Simulation summary

* W<sub>8</sub>V(100) slab (#139), 9.4 Å thick: HISS density of electronic states g(E) within roughly 0.2 eV on either side of the Fermi level 0.503 states/eV per atom